| Crystal | Case | Functional | Remark | Infrared intensity I_⊥ (per cell, field perpendicular to the surface plane) [km/mol] |
|---|---|---|---|---|
| hydroxylated α-cristobalite SiO2(101) (single silanols, 4.9 OH/nm²) | band of the O-H stretch of weakly hydrogen-bonded OH bonded to Si (one mode per cell) at the reacting site before the step Si-O-H* + HfCl4 → Si-O-HfCl3* + HCl (earlier: SiCl4 binds at O-H and loses Cl as HCl, then H2O replaces the grafted group's Cl with OH, releasing HCl (three times)), in-plane cell area of 1.6 nm² | r2SCAN+rVV10 | not checked against measurements | 3.3 |